1. AgCu2SbS4 [I-42m]: LDA energy of formation -0.3 eV/atom
2. YMn2SnSi [Cmcm]: SevenNet-l3i5 (machine-learned potential) energy of formation -0.4 eV/atom
3. ZrNi4Zn [F-43m]: MS-B86bl energy of formation -0.4 eV/atom
4. Au2CuAl3 [P-3m1]: PBEsol energy of formation -0.3 eV/atom